First-principles data

VSiC2 (P3m1), (11-20)-oriented surface, 6.2 Å thin film by DFT-PBEsol => average nearest-neighbor distance 1.847 Å, height difference between the highest and lowest nuclei in the film 4.832 Å, shortest interatomic distance d_min 1.795 Å
Sn4As3 (R-3m), (10-11)-oriented surface, 3.6 Å thin film by DFT-PBE => average nearest-neighbor distance 2.697 Å, height difference between the highest and lowest nuclei in the film 2.513 Å, shortest interatomic distance d_min 2.660 Å
Ga3As2Sb (Imm2), (010)-oriented surface, 18.5 Å thin film by DFT-PBEsol => average nearest-neighbor distance 2.482 Å, height difference between the highest and lowest nuclei in the film 16.96 Å, shortest interatomic distance d_min 2.452 Å
GeSb2Se4 (R3m), nanosheet, 2-layer slab by rev-vdW-DF2 => average nearest-neighbor distance 2.788 Å, z_max − z_min of the atomic positions 23.55 Å, average interlayer spacing 13.09 Å
Ta2AsP, (11-20)-oriented film, thickness ≈ 10 Å, Si substituted for the outermost As by DFT-PBEsol => average nearest-neighbor distance 2.492 Å, z_max − z_min of the atomic positions 8.439 Å, substituent–host NN distance in the slab 2.523 Å
ScCu2N2I (P-6m2), (11-20) surface, 8.1 Å film by DFT (r2SCAN) => average nearest-neighbor distance 2.100 Å, height difference between the highest and lowest nuclei in the film 8.083 Å, shortest interatomic distance d_min 1.915 Å
Ru2GeSi (P21), (100)-oriented surface, 9.6 Å thin film by DFT-PBE => average nearest-neighbor distance 2.453 Å, height difference between the highest and lowest nuclei in the film 8.157 Å, shortest interatomic distance d_min 2.400 Å
ZrN (zirconium mononitride), (10-10)-oriented film, thickness ≈ 8 Å, C substituted for the outermost N by DFT-PBEsol => average nearest-neighbor distance 2.254 Å, z_max − z_min of the atomic positions 6.936 Å, substituent–host NN distance in the slab 2.202 Å
ScInN2 (P4/mmm), (110)-oriented surface, 4.5 Å thin film by DFT-PBEsol => average nearest-neighbor distance 2.179 Å, height difference between the highest and lowest nuclei in the film 2.375 Å, shortest interatomic distance d_min 2.086 Å
ZrSeTe (P3m1), nanosheet, 1L nanosheet by PBE+D3(BJ) => average nearest-neighbor distance 2.755 Å, z_max − z_min of the atomic positions 3.406 Å, a-axis length 3.830 Å
Li2RhGa (F-43m), (110) surface, 6.3 Å film by DFT-PBEsol => average nearest-neighbor distance 2.486 Å, height difference between the highest and lowest nuclei in the film 5.261 Å, shortest interatomic distance d_min 2.404 Å
NiZnGa4 (C2/m), (100)-oriented surface, 10.0 Å thin film by DFT-PBEsol => average nearest-neighbor distance 2.413 Å, height difference between the highest and lowest nuclei in the film 8.214 Å, shortest interatomic distance d_min 2.341 Å
zinc-blende gallium(III) nitride (F-43m), (110)-oriented surface, 9.6 Å thin film by DFT-PBEsol => average nearest-neighbor distance 1.905 Å, height difference between the highest and lowest nuclei in the film 8.029 Å, shortest interatomic distance d_min 1.845 Å
Al2SiO5 (Cmcm), (001)-oriented surface, 13.6 Å thin film by DFT-PBEsol => average nearest-neighbor distance 1.777 Å, height difference between the highest and lowest nuclei in the film 12.06 Å, shortest interatomic distance d_min 1.633 Å
CrB4 (chromium tetraboride) (Immm), (110)-oriented surface, 4.9 Å thin film by DFT-PBEsol (remark: doubtful) => average nearest-neighbor distance 1.750 Å, height difference between the highest and lowest nuclei in the film 3.119 Å, shortest interatomic distance d_min 1.644 Å
low cristobalite (silicon dioxide), (100)-oriented surface, 10.2 Å thin film by DFT-PBE => average nearest-neighbor distance 1.587 Å, height difference between the highest and lowest nuclei in the film 9.377 Å, shortest interatomic distance d_min 1.533 Å
orthorhombic germanium monoselenide, nanosheet, 1L nanosheet by rev-vdW-DF2 => average nearest-neighbor distance 2.542 Å, z_max − z_min of the atomic positions 2.589 Å, a-axis length 3.958 Å, lattice parameter b 4.241 Å
Cu2O (dicopper oxide) (Pn-3m), (111)-oriented surface, 7.3 Å thin film by DFT-PBEsol => average nearest-neighbor distance 1.831 Å, height difference between the highest and lowest nuclei in the film 6.152 Å, shortest interatomic distance d_min 1.814 Å
NiCuAl2 (P4/mmm), (110)-oriented surface, 10.2 Å thin film by DFT-PBEsol => average nearest-neighbor distance 2.465 Å, height difference between the highest and lowest nuclei in the film 8.342 Å, shortest interatomic distance d_min 2.383 Å
BaPbSSe (R3m), (11-20) surface, 9.0 Å film by DFT-PBE => average nearest-neighbor distance 2.845 Å, height difference between the highest and lowest nuclei in the film 7.029 Å, shortest interatomic distance d_min 2.711 Å
ε-iron, (11-20)-oriented surface, 3.6 Å thin film by DFT-PBEsol (remark: doubtful) => average nearest-neighbor distance 2.218 Å, height difference between the highest and lowest nuclei in the film 2.206 Å, shortest interatomic distance d_min 2.206 Å
PtSn4 (Ccce), (001) surface, 6.4 Å film by DFT-PBEsol => average nearest-neighbor distance 2.637 Å, height difference between the highest and lowest nuclei in the film 4.937 Å, shortest interatomic distance d_min 2.622 Å
WMoO6 (Pmc21), nanosheet, 1L nanosheet by rVV10 => average nearest-neighbor distance 1.791 Å, z_max − z_min of the atomic positions 6.444 Å, a-axis length 3.733 Å, lattice parameter b 3.855 Å
orthorhombic NiGe (Pnma), (100) surface, 8.1 Å film by DFT-PBE => average nearest-neighbor distance 2.381 Å, height difference between the highest and lowest nuclei in the film 7.336 Å, shortest interatomic distance d_min 2.339 Å
NbV3S4Se4, sheet by DFT-PBE => average nearest-neighbor distance 2.425 Å, z_max − z_min of the atomic positions 3.100 Å, a-axis length 6.668 Å, average distance from V to its 6 nearest neighbors 2.448 Å, average distance from Nb to its 6 nearest neighbors 2.517 Å
WMo3 (P4/mmm), (110)-oriented surface, 4.4 Å thin film by DFT-PBEsol => average nearest-neighbor distance 2.546 Å, height difference between the highest and lowest nuclei in the film 2.074 Å, shortest interatomic distance d_min 2.546 Å
4H-tin(IV) sulfide, nanosheet, 2-layer slab by PBE+D3(BJ) => average nearest-neighbor distance 2.586 Å, z_max − z_min of the atomic positions 8.816 Å, average interlayer spacing 5.848 Å
B27 titanium monosilicide, (001)-oriented surface, 9.9 Å thin film by DFT-PBEsol => average nearest-neighbor distance 2.452 Å, height difference between the highest and lowest nuclei in the film 9.139 Å, shortest interatomic distance d_min 2.371 Å
TaMo2 (Fmmm), (100)-oriented surface, 6.3 Å thin film by DFT-PBEsol => average nearest-neighbor distance 2.583 Å, height difference between the highest and lowest nuclei in the film 4.775 Å, shortest interatomic distance d_min 2.544 Å
CdIn4As4S (R3m), (11-20) surface, 4.3 Å film by DFT-PBE => average nearest-neighbor distance 2.575 Å, height difference between the highest and lowest nuclei in the film 2.857 Å, shortest interatomic distance d_min 2.479 Å
CsZrBr3 (P63/mmc), (10-10)-oriented surface, 20.7 Å thin film by DFT-PBEsol => average nearest-neighbor distance 2.929 Å, height difference between the highest and lowest nuclei in the film 18.58 Å, shortest interatomic distance d_min 2.753 Å
Fe2AsPTe6, nanosheet by DFT-PBE => average nearest-neighbor distance 2.509 Å, z_max − z_min of the atomic positions 3.040 Å, a-axis length 6.747 Å, average P nearest-neighbor distance 2.323 Å, average As nearest-neighbor distance 2.323 Å